Task: estimate the r²SCAN result for Na2Cu2ZrS4 (C2/m).
Answer: E_f -1.24 eV per atom

Task: estimate the r²SCAN result for C3 Hf1 Mo1 Ti1 (P3m1).
Answer: E_f -0.24 eV per atom

Task: estimate the GGA-PBEsol result for Ga1 Hf1 Ni1 Pd1 (F-43m) (remark: without LO-TO splitting).
Answer: highest-frequency Γ mode without LO–TO splitting 168 cm^-1

Task: estimate the HSE result for zinc gallate (Cmcm) (lattice fixed to that of ZnAl2O4).
Answer: computed bandgap 4.57 eV

Task: estimate the HSE result for Al4 Cd1 O8 Zn1 (C2/m).
Answer: mean atomic volume 10.0 Å³ per atom

Task: estimate the SCAN+rVV10 result for Li1 N1 O1 Si1 (Pmmn) (lattice fixed to that of LiTiNO).
Answer: computed bandgap 3.48 eV

Q: What does r²SCAN+rVV10 give for RuPt (P-3m1)?
A: The density of states within about 0.2 eV of the Fermi energy is 1.229 states/eV per atom and the Fermi-surface average of vF is 4.107 10⁵ m/s.

Q: What does HSE give for platinum ditelluride (Pnnm)?
A: The density of states within about 0.2 eV of the Fermi energy is 0.591 states/eV per atom.

Q: What does MACE-MPA-0 (machine-learned potential) give for Bi2 In1 O1 Sc1 (P4/mmm)?
A: The E_f is -0.73 eV per atom.

Q: What does r²SCAN+D4 give for AsSeCl (P3m1) (+3% biaxial strain in the (0001) plane, other dimensions held)?
A: The computed direct band gap is 1.338 eV.

Task: estimate the GGA-PBEsol result for Ca1 Cs2 O8 S2 (R-3m) (remark: without LO-TO splitting).
Answer: highest-frequency Γ mode without LO–TO splitting 1176 cm^-1

Task: estimate the r²SCAN result for Au2 Ni1 Zn1 (P4mm).
Answer: E_f -0.09 eV per atom

Task: estimate the LDA result for Ag2CaSnS4 (I-42m).
Answer: E_f -0.76 eV per atom

Q: What does DD-r²SCANH give for Br1 I7 O2 Te2 (P1)?
A: The computed direct band gap is 2.393 eV.

Q: What does r²SCAN give for wurtzite zinc sulfide (under biaxial strain of -1% in the (10-10) plane)?
A: The energy difference ΔE with respect to the unstrained lattice is 1.841 meV per atom and the direction-averaged in-plane stress σip (positive for tension) is -1.443 GPa.

Q: What does WC give for rock salt cadmium oxide (uniaxial [001] strain of -2.4%)?
A: The computed bandgap is 0.00 eV.
In experiments on unstrained CdO (Fm-3m), the optical gap is 2.3 eV.

Task: estimate the SCAN result for chalcopyrite silver gallium sulfide.
Answer: computed direct band gap 1.452 eV
Experiment gives it a band gap of 2.68 eV (chalcopyrite).

Q: What does GGA-PBEsol give for L12 CrPt3 (Pm-3m) (remark: without LO-TO splitting)?
A: The highest-frequency Γ mode without LO–TO splitting is 208 cm^-1.

Task: estimate the BEEF-vdW result for antiperovskite Co3InN (lattice fixed to that of Co3PdN).
Answer: net magnetization 0.56 μB/atom

Q: What does PET-OMat-S (machine-learned potential) give for Ag2LiSb (P63/mmc)?
A: The E_f is -0.18 eV per atom.

Q: What does PET-OMat-S (machine-learned potential) give for MgFeF6 (R-3) (+2.4% biaxial strain in the (0001) plane) (remark: without LO-TO splitting)?
A: The highest-frequency Γ mode without LO–TO splitting is 524 cm^-1.

Task: estimate the r²SCAN-L result for Ag2 Cu2 Mg1 Sr1 (P-3m1).
Answer: E_f -0.08 eV per atom

Q: What does HISS+SOC give for Ba1 N3 Re1 (Cmcm)?
A: The computed bandgap is 0.00 eV.

Task: estimate the PET-MAD-S 1.6 (machine-learned potential) result for Cu2S (Pn-3m) (remark: without LO-TO splitting).
Answer: highest-frequency Γ mode without LO–TO splitting 426 cm^-1

Task: estimate the AM05 result for Co2 Ga1 Y3 (P4/mmm).
Answer: density of states within about 0.2 eV of the Fermi energy 0.619 states/eV per atom, spin polarization P close to the Fermi level 9.76 % and maximum local spin moment 0.673 μB

Task: estimate the GW (G₀W₀@r²SCAN) result for Ca1 Mg2 S3 (Immm).
Answer: computed direct band gap 4.899 eV

Task: estimate the GGA-PBEsol result for strontium thioaluminate (I422) (under biaxial strain of +1.6% in the (110) plane) (remark: without LO-TO splitting).
Answer: highest-frequency Γ mode without LO–TO splitting 494 cm^-1

Q: What does LDA give for C1 Mo1 V1 (I-42d)?
A: The mean atomic volume is 11.4 Å³ per atom.

Task: estimate the PET-OMat-S (machine-learned potential) result for YAgS2 (P212121).
Answer: mean atomic volume 22.3 Å³ per atom

Q: What does rev-vdW-DF2 give for Sb2 Se2 Te1 (R-3m) (pressurized to 6 GPa)?
A: The lowest zone-center optical phonon frequency (negative if imaginary) is 68.35 cm^-1.

Task: estimate the PET-OMAD-S (machine-learned potential) result for B2 Ge1 Mg1 O6 (R-3) (remark: without LO-TO splitting).
Answer: highest-frequency Γ mode without LO–TO splitting 1226 cm^-1

Q: What does MACE-MPA-0 (machine-learned potential) give for Ge2 Mn1 Te4 (C2/m)?
A: The θD from the mean sound velocity is 152.7 K.